DFT results

elemental silicon, manganese interstitial (Mn_i), charge 0, spin 3/2, about C3v symmetry, nucleus: Si with 4 Si at 2.34 to 2.40 Å and 1 Mn at 2.78 Å, 2.78 Å from the atom with the most spin, mean of 3 alike by r²SCAN on HSE06 geometries (remark: the isotropic part lacks core polarization) → isotropic ²⁹Si hyperfine parameter A_iso -1.63 MHz, A_dip(²⁹Si) (A∥ = A_iso + 2A_dip) 0.63 MHz